Hf0.5Zr0.5O2 (polar orthorhombic Pca2₁) doped with La on 6.25% of the cation sublattice and charge-balanced by vacancies on 1.56% of O sites, film orientation (001), biaxial strain +2%, one Hf15Zr15La2O63 SQS, switching path: uniform, via Pbcm, oxygen through the cation planes; PBEsol (remark: not checked against measurements); activation barrier for ferroelectric switching 146.4 meV per formula unit; energy of the switched state referenced to the as-built state, dopants staying on the same sites 6.6 meV per formula unit; half the switched polarization along c 68.7 μC cm⁻²
wurtzite cadmium selenide (P6_3mc, hexagonal), O atom occupying a Se lattice site, each chemical potential set to the energy per atom of the pure element; HSE06 (remark: not checked against measurements); defect formation enthalpy with the Fermi energy at midgap -0.08 eV; thermodynamically stable charge state at E_F = E_VBM + E_g/2 0.00 e; E_f(q = 0, E_F = E_VBM) -0.08 eV
the reaction Ni(CH2CHCH2)2(g) + 2 SiH3N(CH3)2(g) → NiSi2(s) + 2 CH3CHCH2(g) + 2 CH3NCH2(g) + 3 H2(g); ωB97M-V with measured sublimation enthalpies and rev-vdW-DF2's formation energy of the solid (remark: this method missed its lab check); reaction enthalpy ΔH at T = 298 K -0.80 eV
InGaZnO4 (amorphous), O atom (neighbours Ga at 1.84 Å (which has 4 O), Zn at 1.93 Å (4 O), Zn at 2.05 Å (4 O); 2.95 Å from the defect) at an O vacancy (charge 0; the missing O was bonded to 1 Ga and 3 Zn; nearest metals Zn at 1.7 Å, Zn at 1.8 Å, Ga at 1.8 Å, Zn at 2.6 Å and In at 3.4 Å), convolved with a 1 eV broadening function, energies calibrated on the observed peak of ZnO; LAK with a full core hole on r2SCAN geometries (remark: such values missed their lab check; a learned potential made the glass); oxygen K-edge XAS onset (0.25 Mb cross-section threshold) 532.28 eV; centroid energy of the O K-edge absorption spectrum between 528 and 548 eV 538.30 eV; position of the 1st of 4 absorption peaks at the O K edge 534.4 eV; E_peak (O K-edge XAS, 2nd of 4 peaks) 536.3 eV; O K-edge absorption peak energy (3rd of 4 peaks) 538.3 eV; location of the 4th of 4 maxima in the O K-edge absorption cross-section 543.9 eV
PtCd (P4/mmm, tetragonal); HSE06 (remark: not checked against measurements); a-axis ρ₀λ figure of merit in the constant-mean-free-path approximation 14.0 ×10⁻¹⁶ Ω m²; c-axis ρ₀λ figure of merit in the constant-mean-free-path approximation 9.08 ×10⁻¹⁶ Ω m²; product of bulk resistivity and electron mean free path, averaged over current directions, with constant mean free path 11.8 ×10⁻¹⁶ Ω m²
gas-phase reaction Al(EtCp)I2 → Al(EtCp)I + I; RPBE//PBE0-D3(BJ) (remark: not checked against measurements); heat of reaction, ΔH, at 298 K 261.8 kJ/mol
3C-silicon carbide, Hf atom occupying a Si lattice site, zero net charge; HSE06 (partly with r2SCAN force constants) + T-matrix (remark: not checked against measurements; from a small supercell, whose images affect the defect strongly); phonon-scattering resonance frequency f_res 3.5 THz
Al(CH3)I on the mixed aluminum/scandium-terminated Al3Sc (111) surface; optB88-vdW//rev-vdW-DF2 (remark: the same calculation in rev-vdW-DF2 missed its lab check); E_f (vs. Al(s), CH4(g), HI(g), H2(g)) -1.91 eV
Hf7P4 (C2/m, monoclinic); rev-vdW-DF2 (remark: not checked against measurements); harmonic Gibbs free energy of formation at 200 °C from solid Hf and black phosphorus -1.069 eV atom⁻¹; harmonic Gibbs free energy of formation at 300 °C from solid Hf and black phosphorus -1.065 eV atom⁻¹; harmonic Gibbs free energy of formation at 400 °C from solid Hf and black phosphorus -1.060 eV atom⁻¹
single Ru atom adsorbed on TiN(111) with a complete F overlayer at the bulk-continuation N sites; rev-vdW-DF2 (remark: the same calculation in r2SCAN+rVV10 missed its lab check on metal adatoms; an idealized termination); adsorption energy relative to the free atom (negative = bound) -3.014 eV
amorphous In-Ga-Zn-O (In:Ga:Zn = 3:1:1), O atom (bonded to 3 In and 1 Zn; 2.78 Å from the defect) at an O vacancy holding two H (charge +2; as one H on metal and a hydroxyl; the missing O was bonded to 1 In and 3 Zn; nearest metals In at 2.0 Å, Zn at 2.1 Å, Zn at 2.3 Å, Zn at 2.8 Å and Zn at 3.1 Å); HSE06 on r2SCAN geometries (remark: such values missed their lab check; a learned potential made the glass); ¹⁷O quadrupole coupling C_Q (eQV_zz/h) 2.52 MHz
AlN (wurtzite), Ca content 16.7% and Hf content 16.7% of cation sites, zero stress, single Al32Ca8Hf8N48 SQS, monodomain state; LDA (remark: the same calculation in r2SCAN+rVV10 missed its lab check); piezo coefficient d33 17.6 pm/V; piezo coefficient d31 -7.1 pm/V; piezo coefficient d15 -4.3 pm/V; clamped-film piezoelectric coefficient d33,f along c 9.39 pm/V